First-principles data

Ru_6 on hydroxylated m-HfO$_2$($\bar{1}$11) (2.3 terminal and 2.3 bridging OH groups per nm²), lowest total energy among the structures sampled, no cluster-surface reaction by r2SCAN+rVV10 (remark: this method missed its lab check; rests on an intact structure that is metastable against reacting with the surface) => formation energy per atom relative to the bulk metal 2.47 eV, per-atom atomization energy of the supported cluster, to free atoms and the bare surface 4.20 eV, E_4 + E_2 − E$_N$ (adsorbed clusters, N the total number of atoms) 4.00 eV, E_3 + E_3 − E$_N$ (adsorbed clusters, N the total number of atoms) 4.17 eV
3-atom Co cluster adsorbed on H-passivated Ge(100)-2×1, one H bonded to every dimer atom, best structure found, including reacted configurations by rev-vdW-DF2 (remark: the same calculation in r2SCAN+rVV10 missed its lab check; an atom lies within the surface; it reacts with the surface, and a lower structure may well be missing) => formation energy per atom relative to the bulk metal 1.50 eV, per-atom atomization energy of the supported cluster, to free atoms and the bare surface 3.67 eV
Al_2 cluster supported on bare rutile TiO$_2$(110), lowest total energy among the structures sampled, no cluster-surface reaction by rev-vdW-DF2 (remark: the same calculation in r2SCAN+rVV10 missed its lab check; an atom lies within the surface; the lowest form lies wholly beneath the top layer; depends on the slab's thickness) => formation energy per atom relative to the bulk metal -1.18 eV, per-atom atomization energy of the supported cluster, to free atoms and the bare surface 4.52 eV
Pd_6 on TiN(111):F, with F in all sites of the next N layer, lowest total energy among the structures sampled, no cluster-surface reaction by RPBE (remark: the same calculation in r2SCAN+rVV10 missed its lab check; rests on an intact structure that is metastable against reacting with the surface; this method wrongly makes the bulk metal magnetic; an idealized termination) => formation energy per atom relative to the bulk metal 1.45 eV